formula & space group & functional & net magnetization [μB per atom] \\
\hline
YAg2ScF12 & P-1 & r²SCAN & 0.00 \\
Sn2IF3 & C2221 & r²SCAN & 0.00 \\
In$_5$As$_3$S$_3$ & Pmm2 & HSE & 0.00 \\
BaGaGeH & P3m1 & r²SCAN & 0.00 \\
KNa$_2$LuF$_6$ & P2$_1$ & r²SCAN & 0.00 \\
Li$_3$Cu$_2$SbO$_6$ & C2/m & r²SCAN & 0.00 \\
Sn3Sb2Te3 & Amm2 & r²SCAN & 0.00 \\
ThNbGe & P4/nmm & r²SCAN & 0.00 \\
CoSc$_3$O$_6$ & R3 & r2SCAN+rVV10 & 0.00 \\
BaSnP$_2$S$_6$ & P2$_1$ & r2SCAN+rVV10 & 0.00 \\
hexagonal lanthanum bromide & P6$_3$/m & r2SCAN+rVV10 & 0.00 \\
B2 ScPt & - & r²SCAN & 0.00 \\
SrSnO$_3$ (strontium stannate) & R-3 & HSE & 0.00 \\
B$_2$OS$_2$ & C2/c & r2SCAN+rVV10 & 0.00 \\
Li$_3$Cu$_2$Be & P4/mmm & r²SCAN & 0.00 \\
Rb3Al4SbBr12 & I23 & r2SCAN+rVV10 & 0.00 \\
LaPt$_3$B & P4mm & r²SCAN & 0.00 \\
BaSn$_3$Sb$_4$ & Pm-3m & GGA-PBEsol & 0.00 \\
LaNi$_2$GeP & I4mm & r2SCAN+rVV10 & 0.00 \\
Sc3WC4 & I4/mmm & r²SCAN & 0.00 \\
Mg3InSb3 & P63mc & r²SCAN & 0.00 \\
BaPt$_2$Sb$_2$ & P4/nmm & r2SCAN+rVV10 & 0.00 \\
Ca$_7$Tl$_3$N$_2$ & Cmmm & r²SCAN & 0.00 \\
HgUO$_4$ & R-3m & r2SCAN+D4 & 0.00 \\